Computed values

magnesiochromite (magnesium chromite) by r2SCAN+rVV10 → magnetic moment 0.00 μB/atom
Rb3I2 (space group I4/m) by r2SCAN+rVV10 → calculated density 3.03 g/cm3, cohesive energy 2.31 eV atom⁻¹
tetragonal TiCu2H (space group P4/nmm) by r²SCAN → enthalpy of formation -0.20 eV atom⁻¹
trigonal ScBe2CN (space group P3m1) by diffusion Monte Carlo on cohesion (with LDA's fixed nodes) → diffusion Monte Carlo cohesive energy 5.56 eV atom⁻¹
hexagonal Gd3CoRh2Sn3 (space group P-62m) by r²SCAN → calculated density 9.69 g/cm3, energy relative to competing phases 40 meV/atom, cohesive energy 4.91 eV atom⁻¹, density of states at the Fermi level 0.49 per eV per atom
hexagonal BaBi2O6 (space group P6_3/mcm) by r2SCANh → enthalpy of formation -1.46 eV atom⁻¹
hexagonal CsLuS2 (space group P6_3/mmc) by r²SCAN → compression modulus 47 GPa
rhombohedral Ni(OH)3 (nickel(III) hydroxide) (space group R3), compare: mixture by LDA → volume in the local-density approximation 6.32 A^3/atom, E_form calculated within the LDA -1.175 eV atom⁻¹, maximum local magnetic moment (LDA) 0.69 μ_B [measured: Ni(OH)3 (phase not stated): formation enthalpy = -162.1 kcal/mol (298 K)]
orthorhombic SrLaCoO4 (space group Cmcm) by r2SCAN+U → calculated density 6.53 g/cm3
zinc blende copper hydride, treated as non-magnetic by r2SCAN+rVV10 → enthalpy of formation 0.11 eV atom⁻¹ [measured: CuH (P63mc): formation enthalpy = 5.1 kcal/mol (298 K)]
LaIr2BeSi (space group P4/nmm) by GGA-PBE → enthalpy of formation -0.82 eV atom⁻¹
orthorhombic RbBaCrO4 (space group Ama2) by a search for the first decomposition (r2SCAN+U), in part estimated by learned potentials → mass loss as O2 in the first decomposition step 2.5 %